compound, system, method, remark, ΔE_rxn per atom removed (overall reaction) [eV]
adsorbate-free Cu2O(111), "reaction Cu* + Hhfac(g) → Cu vacancy holding 1 H + Cu(hfac)(g) at a top Cu atom (originally bonded to 1 O), cell area 1.24 nm²", r²SCAN+rVV10, this method missed its lab check on which materials etch; its electronic state is in doubt, 1.52